Calculated properties

Calculations on In_Ge (site 1 of 3) in Ni12Pt2Ge7 (space group No. 174) (substituted fraction x = 1/14) with PBEsol yield a N(E) within ~0.4 eV of EF of 0.577 states/eV per atom.

With r2SCAN, we obtain for Al6Ru5 (space group No. 12) a N(E) within ~0.4 eV of EF of 0.677 states/eV per atom.

With LDA, we obtain for Ge substituting for As in NiAs-type AlAs (space group P63/mmc) (1 in 36) a N(E) within ~0.4 eV of EF of 0.257 states/eV per atom.

With r2SCAN+rVV10, we obtain for Cu_Al (site 2 of 2) in Zr2Al4C5 (space group No. 12) (substituted fraction x = 1/12) a N(E) within ~0.4 eV of EF of 0.251 states/eV per atom.

Calculations on C_N (site 3 of 3) in NbHf5N6 (space group No. 187) (substituted fraction x = 1/24) with SOGGA yield a N(E) within ~0.4 eV of EF of 0.260 states/eV per atom.

Calculations on AgAuHf (space group No. 129) with vdW-DF-cx yield a N(E) within ~0.4 eV of EF of 0.404 states/eV per atom.

With HSE06, we obtain for Cu8AgNiPt2 (space group No. 10) a N(E) within ~0.4 eV of EF of 0.277 states/eV per atom.

With TM, we obtain for Al7Ti6 (space group No. 166) a N(E) within ~0.4 eV of EF of 0.635 states/eV per atom.

With r2SCAN-L, we obtain for SnCd4SeTe4 (space group Fmmm) a N(E) within ~0.4 eV of EF of 0.240 states/eV per atom.

With PBEsol, we obtain for Pt3V (space group No. 11) a N(E) within ~0.4 eV of EF of 0.890 states/eV per atom.

Calculations on Bi_Nb in RhNb (space group No. 123) (substituted fraction x = 1/16) with optB88-vdW yield a N(E) within ~0.4 eV of EF of 0.815 states/eV per atom.

With PBEsol, we obtain for Y_Mo in D019 Co3Mo (substituted fraction x = 1/6) a N(E) within ~0.4 eV of EF of 1.009 states/eV per atom, a total spin magnetic moment of the cell of 0.001 μ_B and a largest on-site spin moment of 0.000 μ_B.

Calculations on Ba2Pt2Ga2SnPbGe2 (space group C2) with r2SCAN yield a N(E) within ~0.4 eV of EF of 0.357 states/eV per atom, a Hill-averaged shear modulus GH of 35.48 GPa, an E_VRH of 90.91 GPa, a mixing enthalpy with respect to Aem2 BaPtGaSnGe and Aem2 BaPtGaPbGe of 2.631 meV atom⁻¹, a polycrystalline Poisson's ratio ν (Hill average) of 0.281 and a longitudinal acoustic velocity (polycrystalline average) of 3.629 km/s.

With HSE06, we obtain for P_Sb in TaZr5Sb2 (space group No. 15) (substituted fraction x = 1/8) a N(E) within ~0.4 eV of EF of 0.616 states/eV per atom.

With r2SCAN, we obtain for Pd_As⁰ (site 2 of 3) in Pd3MnCa2As4 (space group No. 115) (30-atom simulation cell) a N(E) within ~0.4 eV of EF of 0.404 states/eV per atom, a DOS spin polarization near EF of 10.21 %, a total spin magnetic moment of the cell of 11.96 μ_B and a largest on-site spin moment of 4.075 μ_B.

With LDA, we obtain for Al8Fe4Hf (space group No. 139) a N(E) within ~0.4 eV of EF of 0.592 states/eV per atom, a DOS spin polarization near EF of -14.03 % and a largest on-site spin moment of 1.192 μ_B.

With HSEsol, we obtain for Ti3Sn (space group Pm-3m) a N(E) within ~0.4 eV of EF of 0.908 states/eV per atom.

With PBEsol, we obtain for GaAl5Ni4Pt2 (space group No. 107) (near configuration) a N(E) within ~0.4 eV of EF of 0.409 states/eV per atom and a pairwise interaction energy ΔE_int (positive = repulsive) of 0.171 eV.

With r2SCAN, we obtain for Al2Rh4MnCr (space group No. 123) a N(E) within ~0.4 eV of EF of 0.420 states/eV per atom, a DOS spin polarization near EF of 70.61 % and a largest on-site spin moment of 3.940 μ_B.

Calculations on Ir_Os in OsK2CsO4 (space group No. 119) (substituted fraction x = 1/4) with r2SCAN (remark: doubtful: two programs disagree under PBEsol) yield a N(E) within ~0.4 eV of EF of 0.316 states/eV per atom, a total spin magnetic moment of the cell of 5 μ_B and a largest on-site spin moment of 1.034 μ_B.

With vdW-DF3-opt1, we obtain for Y_La in Al3ZnPd4La2 (space group No. 21) (substituted fraction x = 1/8) a N(E) within ~0.4 eV of EF of 0.682 states/eV per atom.

With HSE06, we obtain for PtIr8 (space group No. 12) a N(E) within ~0.4 eV of EF of 0.738 states/eV per atom.

With N12-SX, we obtain for Sc6ZnSb2 (space group P-62m) a N(E) within ~0.4 eV of EF of 0.772 states/eV per atom.

With N12, we obtain for H_i⁰ in Pt3MnSb8 (space group No. 148) (24-atom simulation cell) (remark: not the ground state) a N(E) within ~0.4 eV of EF of 0.422 states/eV per atom, a DOS spin polarization near EF of -33.54 %, a total spin magnetic moment of the cell of 3.92 μ_B and a largest on-site spin moment of 2.432 μ_B.